Computed values

With HSE06 hybrid DFT, we obtain for Mg4 S5 Se3 Zn4 [P1] an incompressibility of 62 GPa. With MACE-MPA-0 (machine-learned potential), we obtain for ZrAuCuAl [F-43m] (on the lattice of ZrNiCuAl) (remark: without LO-TO splitting) a maximum zone-center phonon frequency (no LO-TO splitting) of 301 1/cm.